DFT results

Crystal	Functional	Remark	Shortest Zn–Mo bond length between adsorbate and surface [Å]	Shortest F–Mo bond length between adsorbate and surface [Å]	Zn-F bond length of the adsorbed species [Å]
ZnF adsorbed on the Mo (110) facet	rev-vdW-DF2	some starts fell apart, so it may be short-lived	2.70	2.05	2.16